HSE06-D3(BJ)//r2SCAN+rVV10 run on Si(110):H with one Si–H bond per top-layer atom, reaction Si-H* + Hf(NEtMe)4 → Si-NEtMe* + HfH(NEtMe)3 (Hf(NEtMe)4 = tetrakis(ethylmethylamido)hafnium), surface cell area 1.25 nm² (remark: r2SCAN+rVV10 missed its lab check on barriers; crowded by its periodic images; from a constrained structure, not a true saddle) finished: energy barrier with respect to the adsorbed state = 1.38 eV
rev-vdW-DF2//r2SCAN+rVV10 run on TiN(111) covered by a complete O layer continuing the N sublattice, with H on one third of the O atoms, reaction Ru(dmbd)(CO)3 → Ru(dmbd)(CO)2* + CO (Ru(dmbd)(CO)3 = tricarbonyl(2,3-dimethylbutadiene)ruthenium), surface cell area 0.93 nm² (remark: not checked against measurements) finished: overall energy change of reaction from isolated reactants to isolated products = 1.89 eV
transition-state theory on rev-vdW-DF2//r2SCAN+rVV10 run on clean W(110) surface, reaction Mo(C6H6)2 → C12H11Mo* + H* (by C-H scission) at a full inhibitor layer of aniline (bound by aniline → C6H6N* + ½ H2; 2.7 per nm²), at a gas pressure of 10 Pa, in a 1.48 nm² simulation cell (remark: not checked against measurements; the inhibitors move aside, over an unknown barrier; with estimated vibrations) finished: Arrhenius activation energy Ea with the adsorbed state as initial state, T = 250 °C = 1.01 eV, log10 of the rate constant from the adsorbed state in s⁻¹ at 250 °C = 2.2, log10 kr (reverse reaction, kr in s⁻¹) at 250 °C = 3.8
r2SCAN+rVV10 run on clean Pt(111) surface, reaction Ru(tmm)(CO)3 → C7H5O3Ru* + H* (by C-H scission; Ru(tmm)(CO)3 = tricarbonyl(trimethylenemethane)ruthenium) at a full inhibitor layer of 3-hexyne (bound by hexyne → C6H9* + ½ H2; 3.0 per nm²), surface cell area 1.67 nm² (remark: an unconfirmed saddle) finished: transition-state C–H distance (reacting atoms) = 1.63 Å, transition-state H–Pt distance (reacting atoms) = 1.58 Å, transition-state C–Pt distance (reacting atoms) = 2.15 Å
ωB97M-V//r2SCAN+rVV10 run on OH-terminated amorphous SiO₂ (4.1 OH nm⁻²), dicarbonyl(methylcyclopentadienyl)(nitrosyl)molybdenum adsorbed on a full inhibitor layer of bis(dimethylamino)dimethylsilane (bound by SiMe2(NMe2)2 + H* → SiC4H12N* + C2H7N; 2.1 per nm²), less one molecule per cell,, surface cell area 1.45 nm² (remark: not checked against measurements; one patch of a glass that a learned potential made; the reference layer relaxed to a lower form; the slab has a lower form) finished: E_ads of the molecule (negative = bound) = -0.88 eV
optB88-vdW//r2SCAN+rVV10 run on hydroxylated rutile SnO₂(110) surface, terminal OH density 4.7 nm⁻² and bridging OH density 4.7 nm⁻², reaction Ru(tmm)(CO)3 → Ru(tmm)(CO)2* + CO (Ru(tmm)(CO)3 = tricarbonyl(trimethylenemethane)ruthenium), surface cell area 1.29 nm² (remark: r2SCAN+rVV10 missed its lab check on barriers; sensitive to the slab's thickness) finished: energy barrier with respect to the adsorbed state = 1.52 eV, transition-state energy relative to the separated reactants = 0.89 eV
transition-state theory on optB88-vdW//r2SCAN+rVV10 run on OH-terminated amorphous Ta₂O₅ (4.7 OH nm⁻²), reaction MoCp2H2 → MoH(C5H5)2* + H* (MoCp2H2 = bis(cyclopentadienyl)dihydridomolybdenum), at a gas pressure of 10 Pa, in a 1.27 nm² simulation cell (remark: r2SCAN+rVV10 missed its lab check on sticking probabilities; one patch of a glass that a learned potential made; the product can fall back, so it assumes a further step that takes 1 s; the slab has a lower form; with estimated vibrations) finished: log10 of the net rate per site in s⁻¹ at 150 °C, for this reaction in the absence of competing ones = -11.0, log10 of the net rate per site in s⁻¹ at 250 °C, for this reaction in the absence of competing ones = -9.7, log10 of the net rate per site in s⁻¹ at 350 °C, for this reaction in the absence of competing ones = -10.3, log10 of the net rate per site in s⁻¹ at 450 °C, for this reaction in the absence of competing ones = -10.8
transition-state theory on r2SCAN+rVV10 run on amorphous Al2O3 with 7.2 OH per nm², reaction O-H* + GaCl3 → O-GaCl2* + HCl at a full inhibitor layer of aniline (bound by aniline + OH* → C6H6N* + H2O; 4.5 per nm²), less one molecule per cell,, 1.11 nm² cell, gas at 10 Pa (remark: not checked against measurements; one patch of a glass that a learned potential made; the slab has a lower form; with estimated vibrations) finished: Arrhenius activation energy Ea with the adsorbed state as initial state, T = 250 °C = 0.89 eV, log10 of the prefactor of the reaction from the adsorbed state in s⁻¹ at 250 °C = 13.1, log10 of the rate constant from the adsorbed state in s⁻¹ at 250 °C = 4.5, log10 kr (reverse reaction, kr in s⁻¹) at 250 °C = 8.5, EA (Arrhenius) for volatile product desorption at 250 °C = 0.40 eV, log10 of the product desorption prefactor in s⁻¹ (250 °C) = 15.0
transition-state theory on rev-vdW-DF2//r2SCAN+rVV10 run on clean Ru(0001) surface, reaction PC4H11O3* + PC4H10O3* → P2C8H19O5* + H2O* at a full inhibitor layer of butylphosphonic acid (bound by BuPO3H2 → PC4H10O3* + ½ H2; 5.7 per nm²), surface cell area 1.57 nm² (remark: r2SCAN+rVV10 missed its lab check on layers' densities and losses; a lower path may exist; other bonds change too; the products may lie far above their lowest places; with estimated vibrations) finished: log10 kr (reverse reaction, kr in s⁻¹) at 250 °C = 6.8
r2SCAN+rVV10 run on amorphous WO3 with 4.1 OH per nm² (a model of tungsten's native oxide), MoCl5 adsorbed on a full inhibitor layer of acetic acid (bound by AcOH + OH* → C2H3O2* + H2O; 3.4 per nm²), less one molecule per cell,, 1.46 nm² cell (remark: not checked against measurements; one patch of a glass that a learned potential made) finished: E_ads of the molecule (negative = bound) = -1.09 eV
r2SCAN+rVV10 run on bare Cu(111), reaction HfCp(NMe2)3 → C11H22HfN3* + H* (by C-H scission; HfCp(NMe2)3 = (cyclopentadienyl)tris(dimethylamido)hafnium) at a full inhibitor layer of thiophene (bound by thiophene → C4H3S* + ½ H2; 4.7 per nm²), 1.48 nm² cell (remark: not checked against measurements; a product has no bond to the surface, and might desorb) finished: E(adsorbed products) − E(separated reactants) = 0.72 eV
transition-state theory on HSE06-D3(BJ)//r2SCAN+rVV10 run on Si₀.₅Ge₀.₅(100) with OH on each dimer's Si and H on its Ge, on alternate sides of the row, tetrakis(dimethylamido)hafnium adsorbed, at a gas pressure of 10 Pa, in a 1.22 nm² simulation cell (remark: not checked against measurements; one random arrangement of the alloy) finished: base-10 logarithm of the equilibrium fractional coverage of the intact adsorbate at 250 °C, without reactions = -9.7
transition-state theory on optB88-vdW//r2SCAN+rVV10 run on H-passivated Ge(100)-2×1 with each dimer atom bonded to one H, reaction Ge-H* + MoO2Cl2 → Ge-Cl* + MoHO2Cl, at a gas pressure of 10 Pa, in a 1.28 nm² simulation cell (remark: r2SCAN+rVV10 missed its lab check on sticking probabilities) finished: log10 of the net rate per site in s⁻¹ at 150 °C, for this reaction in the absence of competing ones = -4.0, log10 of the net rate per site in s⁻¹ at 250 °C, for this reaction in the absence of competing ones = -3.3, log10 of the net rate per site in s⁻¹ at 350 °C, for this reaction in the absence of competing ones = -2.8, log10 of the net rate per site in s⁻¹ at 450 °C, for this reaction in the absence of competing ones = -2.4
r2SCAN+rVV10 run on wurtzite ZnO(0001) surface hydroxylated with 5.6 OH/nm² at bridging sites, reaction O-H* + Ru(EtCp)2 → O-Ru(EtCp)* + EtCpH (Ru(EtCp)2 = bis(ethylcyclopentadienyl)ruthenium) at a full inhibitor layer of (dimethylamino)trimethylsilane (bound by SiMe3(NMe2) + H* → SiC3H9* + C2H7N; 2.8 per nm²), surface cell area 1.44 nm² (remark: not checked against measurements; from a constrained structure, not a true saddle; the polar slab has an unscreened field) finished: transition-state energy relative to the separated reactants = 4.39 eV, energy barrier with respect to the adsorbed state = 4.90 eV, shift of the transition-state energy by the inhibitor, inhibited less uninhibited surface, each at its best site = 3.63 eV
r2SCAN+rVV10 run on amorphous MoO3 with 4.1 OH per nm² (a model of molybdenum's native oxide), reaction O-H* + MoO2Cl2 → O-MoO2Cl* + HCl at a full inhibitor layer of ethanol (bound by EtOH + OH* → C2H5O* + H2O; 3.4 per nm²), less one molecule per cell,, 1.46 nm² cell (remark: not checked against measurements; from a constrained structure, not a true saddle; one patch of a glass that a learned potential made) finished: transition-state energy relative to the separated reactants = -0.09 eV, energy barrier with respect to the adsorbed state = 0.79 eV, shift of the transition-state energy by the inhibitor, inhibited less uninhibited surface, each at its best site = -0.11 eV
transition-state theory on r2SCAN+rVV10 run on OH-terminated amorphous HfO₂ (6.7 OH nm⁻²), reaction [C4H9S]* + Y(MeCp)3 → MeCp* + [C4H9S]Y(MeCp)2 (Y(MeCp)3 = tris(methylcyclopentadienyl)yttrium) at a full inhibitor layer of butanethiol (bound by BuSH + OH* → C4H9S* + H2O; 3.3 per nm²), at a gas pressure of 10 Pa, in a 1.19 nm² simulation cell (remark: not checked against measurements; from a constrained structure, not a true saddle; in the adsorbed product the ligand only bridges to the surface; one patch of a glass that a learned potential made; with estimated vibrations) finished: log10 kr (reverse reaction, kr in s⁻¹) at 250 °C = 5.7
transition-state theory on optB88-vdW//r2SCAN+rVV10 run on clean c-TaN(100), distorted, reaction Hf(NMe2)4 → Hf(NMe2)3* + NMe2* (Hf(NMe2)4 = tetrakis(dimethylamido)hafnium) at a full inhibitor layer of aniline (bound by aniline → C6H6N* + ½ H2; 3.9 per nm²), at a gas pressure of 10 Pa, in a 1.54 nm² simulation cell (remark: not checked against measurements; a structure isn't fully relaxed; from a constrained structure, not a true saddle; its electronic state is in doubt; the final products' energy is unknown; the ideal slab's distortion is peculiar to this cell; with estimated vibrations) finished: log10 of the net rate per site in s⁻¹ at 150 °C, for this reaction in the absence of competing ones = -45.8, log10 of the net rate per site in s⁻¹ at 250 °C, for this reaction in the absence of competing ones = -38.4, log10 of the net rate per site in s⁻¹ at 350 °C, for this reaction in the absence of competing ones = -33.3
transition-state theory on rev-vdW-DF2//r2SCAN+rVV10 (no better than guessing on published processes) run on bare Ru(0001) versus α-cristobalite SiO2(101) with 4.9 Si-H per nm², initial uptake of (1-ethyl-1,4-cyclohexadiene)(ethylbenzene)ruthenium with no inhibitor, precursor at 10 Pa (remark: this method missed its lab check on sticking probabilities; first steps on ideal surfaces, not a film's selectivity; this approach missed its lab check on selectivity; uptake on H-terminated cristobalite is rough; uptake on Ru(0001) may be too high) finished: log10 of the uptake rate on Ru(0001) over that on H-terminated cristobalite (250 °C) = 14.7, log10 of the uptake rate on Ru(0001) over that on H-terminated cristobalite (350 °C) = 13.1
r2SCAN+rVV10 run on hydroxylated monoclinic ZrO2(-111), with 4.5 bridging OH per nm², reaction O-H* + Zr(NMe2)4 → O-Zr(NMe2)3* + HNMe2 (Zr(NMe2)4 = tetrakis(dimethylamido)zirconium) at a full inhibitor layer of aniline (bound by aniline + OH* → C6H6N* + H2O; 2.3 per nm²), less one molecule per cell,, 1.33 nm² cell (remark: other bonds change too) finished: transition-state H–N distance (reacting atoms) = 1.27 Å, transition-state Zr–O distance (reacting atoms) = 2.29 Å, transition-state O–H distance (reacting atoms) = 1.22 Å, transition-state Zr–N distance (reacting atoms) = 2.25 Å
transition-state theory on optB88-vdW//r2SCAN+rVV10 run on OH-terminated amorphous InGaZnO₄ (6.9 OH nm⁻²), reaction Ru(tmm)(CO)3 → Ru(tmm)(CO)2* + CO (Ru(tmm)(CO)3 = tricarbonyl(trimethylenemethane)ruthenium) at a full inhibitor layer of aniline (bound by aniline + OH* → C6H6N* + H2O; 4.3 per nm²), less one molecule per cell,, at a gas pressure of 10 Pa, in a 1.16 nm² simulation cell (remark: not checked against measurements; a higher saddle may lie on the way; one patch of a glass that a learned potential made; the slab has a lower form; with estimated vibrations) finished: log10 of the rate constant from the adsorbed state in s⁻¹ at 250 °C = -15.4
transition-state theory on r2SCAN+rVV10 run on amorphous Si3N4 with 4.3 NH2 and 4.3 NH per nm², tris(acetylacetonato)rhodium adsorbed, 2.33 nm² cell (remark: not checked against measurements; one patch of a glass that a learned potential made; the slab has a lower form) finished: Arrhenius Ea for molecular desorption at 250 °C = 0.99 eV, log10 of the prefactor of molecular desorption in s⁻¹ at 250 °C = 19.3, common logarithm of k_des in s⁻¹ for the molecularly adsorbed species leaving intact at 150 °C = 7.5, common logarithm of k_des in s⁻¹ for the molecularly adsorbed species leaving intact at 250 °C = 9.8, common logarithm of k_des in s⁻¹ for the molecularly adsorbed species leaving intact at 350 °C = 11.3, common logarithm of k_des in s⁻¹ for the molecularly adsorbed species leaving intact at 450 °C = 12.4
transition-state theory on r2SCAN+rVV10 run on bare NiAl(110), HfCl4 adsorbed on a full inhibitor layer of butanethiol (bound by BuSH → C4H9S* + ½ H2; 6.5 per nm²), less one molecule per cell,, 0.92 nm² cell, gas at 10 Pa (remark: not checked against measurements; the reference layer relaxed to a lower form; with estimated vibrations) finished: base-10 logarithm of the equilibrium fractional coverage of the intact adsorbate at 250 °C, without reactions = -9.8
transition-state theory on HSE06-D3(BJ)//r2SCAN+rVV10 (no better than guessing on published processes) run on Si0.5Ge0.5(100)-(2×1), with one H on each dimer atom versus amorphous SiO2 with 4.1 OH per nm², initial uptake of bis(cyclopentadienyl)ruthenium with no inhibitor, precursor at 10 Pa (remark: r2SCAN+rVV10 missed its lab check on sticking probabilities; first steps on ideal surfaces, not a film's selectivity; one patch of a glass that a learned potential made; the slab has a lower form; this approach missed its lab check on selectivity) finished: decimal logarithm of the uptake-rate ratio H:SiGe to SiO₂ at 150 °C = 0.9, decimal logarithm of the uptake-rate ratio H:SiGe to SiO₂ at 250 °C = -0.1, decimal logarithm of the uptake-rate ratio H:SiGe to SiO₂ at 350 °C = -0.6
rev-vdW-DF2//r2SCAN+rVV10 run on clean Mo(110) surface, reaction MoO2Br2 → MoOBr2* + O* at a full inhibitor layer of butanethiol (bound by BuSH → C4H9S* + ½ H2; 5.9 per nm²), surface cell area 1.54 nm² (remark: not checked against measurements; the inhibitors move aside, over an unknown barrier) finished: E(adsorbed products) − E(separated reactants) = -1.83 eV
transition-state theory on r2SCAN+rVV10 run on bare Ta(110), reaction SiMe3(NMe2) → C5H14NSi* + H* (by C-H scission; SiMe3(NMe2) = (dimethylamino)trimethylsilane), 1.23 nm² cell, gas at 10 Pa (remark: this method missed its lab check on sticking probabilities) finished: log10 of the net rate per site in s⁻¹ at 150 °C, for this reaction in the absence of competing ones = 4.4, log10 of the net rate per site in s⁻¹ at 250 °C, for this reaction in the absence of competing ones = 4.3, log10 of the net rate per site in s⁻¹ at 350 °C, for this reaction in the absence of competing ones = 4.2, log10 of the net rate per site in s⁻¹ at 450 °C, for this reaction in the absence of competing ones = 3.8
transition-state theory on HSE06-D3(BJ)//r2SCAN+rVV10 run on model of the native oxide film on cobalt, wurtzite CoO(0001) with bridging OH at a surface density of 5.7 nm⁻², reaction Ru(tmm)(CO)3 → C7H5O3Ru* + H* (by C-H scission, and then H2O leaves to the gas; Ru(tmm)(CO)3 = tricarbonyl(trimethylenemethane)ruthenium) at a full inhibitor layer of 3-hexyne (bound by hexyne + H* → C6H11*; 2.8 per nm²), at a gas pressure of 10 Pa, in a 1.40 nm² simulation cell (remark: not checked against measurements; an unconfirmed saddle; with estimated vibrations) finished: log10 of the net rate per site in s⁻¹ at 150 °C, for this reaction in the absence of competing ones = -39.2, log10 of the net rate per site in s⁻¹ at 250 °C, for this reaction in the absence of competing ones = -31.2, log10 of the net rate per site in s⁻¹ at 350 °C, for this reaction in the absence of competing ones = -25.7
transition-state theory on rev-vdW-DF2//r2SCAN+rVV10 run on NH₂/OH/NH-terminated amorphous Si₂N₂O (1.7, 3.4 and 3.4 groups/nm², respectively), bis(ethylcyclopentadienyl)ruthenium adsorbed on a full inhibitor layer of (dimethylamino)trimethylsilane (bound by SiMe3(NMe2) + H* → SiC3H9* + C2H7N; 2.5 per nm²), less one molecule per cell,, at a gas pressure of 10 Pa, in a 1.18 nm² simulation cell (remark: not checked against measurements; one patch of a glass that a learned potential made; the slab has a lower form; with estimated vibrations) finished: base-10 logarithm of the equilibrium fractional coverage of the intact adsorbate at 250 °C, without reactions = -9.0
transition-state theory on rev-vdW-DF2//r2SCAN+rVV10 (no better than guessing on published processes) run on bare Cu(111) versus methylated amorphous SiO2 (a model of SiOCH), with 2.8 Si-CH3 and 1.4 OH per nm², initial uptake of dicarbonyl(cyclopentadienyl)cobalt with no inhibitor, precursor at 10 Pa (remark: this method missed its lab check on sticking probabilities; first steps on ideal surfaces, not a film's selectivity; one patch of a glass that a learned potential made; the limits are for a further step that takes 1 s or no time; the slab may have a lower form; this approach missed its lab check on selectivity; uptake on Cu(111) may be too high) finished: lower bound on the uptake rate on Cu(111) relative to that on SiOCH at 150 °C, as log10 = 13.1, lower bound on the uptake rate on Cu(111) relative to that on SiOCH at 350 °C, as log10 = 6.9, upper bound of log_10(r_Cu(111)/r_SiOCH), r = uptake rate, at 150 °C = 18.3, upper bound of log_10(r_Cu(111)/r_SiOCH), r = uptake rate, at 350 °C = 13.4
transition-state theory on optB88-vdW//r2SCAN+rVV10 run on clean Ir(111) surface, tetrakis(dimethylamido)hafnium adsorbed on a full inhibitor layer of aniline (bound by aniline → aniline*; 1.3 per nm²), less one molecule per cell,, at a gas pressure of 10 Pa, in a 1.59 nm² simulation cell (remark: not checked against measurements; with estimated vibrations) finished: base-10 logarithm of the equilibrium fractional coverage of the intact adsorbate at 250 °C, without reactions = 0.0
r2SCAN+rVV10 run on disordered RuO2 layer on Ru(0001), with 3.8 OH per nm² (a model of ruthenium's native oxide), reaction [C6H5N]H* + Ru(EtCp)2 → [C6H5N]Ru(EtCp)* + EtCpH (Ru(EtCp)2 = bis(ethylcyclopentadienyl)ruthenium) at a full inhibitor layer of aniline (bound by aniline + OH* → C6H6N* + H2O; 3.8 per nm²), less one molecule per cell,, 1.57 nm² cell (remark: not checked against measurements; its electronic state is in doubt; one patch of a glass that a learned potential made) finished: E(adsorbed products) − E(separated reactants) = 1.01 eV, overall energy change of reaction from isolated reactants to isolated products = 0.93 eV
transition-state theory on optB88-vdW//r2SCAN+rVV10 run on clean Rh(111) surface, RuO4 adsorbed, at a gas pressure of 10 Pa, in a 0.99 nm² simulation cell (remark: not checked against measurements; a bond of the adsorbed molecule is much longer than in the gas; its electronic state is in doubt; r2SCAN+rVV10's magnetism here may be an artefact) finished: base-10 logarithm of the equilibrium fractional coverage of the intact adsorbate at 250 °C, without reactions = 0.0